First-principles data

| compound | space group | method | result | measured |
|---|---|---|---|---|
| Sr2HfRuO6 | P4/mbm | LDA | D_calc 7.479 g/cm³; mean nearest-neighbour distance 2.095 angstrom; a-axis length 5.512 angstrom; length of lattice vector c 8.049 angstrom | - |
| CsSb | F-43m | r²SCAN | D_calc 2.521 g/cm³; mean nearest-neighbour distance 3.791 angstrom; a-axis length 8.755 angstrom; minimum Cs–neighbor distance d_min 3.791 angstrom | CsSb (P212121): density 4.58 g/cm³ (X-ray) |
| cubic GeTe | - | GGA-PBEsol | D_calc 6.467 g/cm³; mean nearest-neighbour distance 2.951 angstrom; a-axis length 5.903 angstrom; ⟨d⟩ from the Te site to its 6 NNs 2.951 angstrom | density 6.14 g/cm³ (halite), a = 5.996 Å (rock salt) |
| Ta2AlLuSe8 | Cm | GGA-PBE | D_calc 6.172 g/cm³; mean nearest-neighbour distance 2.462 angstrom; a-axis length 19.33 angstrom; b lattice parameter 4.961 angstrom; length of lattice vector c 6.745 angstrom; ∠(a, c) of the conventional cell 96.01 degrees | - |
| A15 Ta3Ge | Pm-3n | r²SCAN | D_calc 14.96 g/cm³; mean nearest-neighbour distance 2.651 angstrom; a-axis length 5.151 angstrom; ⟨d⟩ from the Ta site to its 14 NNs 2.993 angstrom | Ta3Ge (Fe3P type, I-4): density 14.83 g/cm³ (X-ray density, X-ray powder diffraction) |
| NaAgO | P4/nmm | GGA-PBEsol | D_calc 5.612 g/cm³; mean nearest-neighbour distance 2.392 angstrom | - |
| TiH2Br2 | Cmmm | PBE+D3(BJ) | D_calc 3.153 g/cm³; mean nearest-neighbour distance 2.051 angstrom; a-axis length 3.708 angstrom; b lattice parameter 16.09 angstrom; length of lattice vector c 3.703 angstrom; ⟨d⟩ from the H site to its 2 NNs 1.853 angstrom | - |
| VAl3N | Pm-3m | GGA-PBE | D_calc 3.726 g/cm³; mean nearest-neighbour distance 2.177 angstrom; a-axis length 4.021 angstrom; ⟨d⟩ from the Al site to its 2 NNs 2.011 angstrom | - |